LAK on r²SCAN geometries gives an O atom (bonded to 2 In, 1 Ga and 1 Zn; 2.74 Å from the defect) at an O vacancy holding two H (charge 0; as two H on metals; the missing O was bonded to 2 In, 1 Ga and 1 Zn; nearest metals In at 2.0 Å, Ga at 2.3 Å, In at 2.5 Å, Zn at 2.5 Å and Zn at 3.4 Å) in low-density a-InGaZnO4 (ρ = 4.75 g/cm³) (remark: such values missed their lab check; a learned potential made the glass) a ¹⁷O quadrupole coupling C_Q (eQV_zz/h) of 2.44 MHz.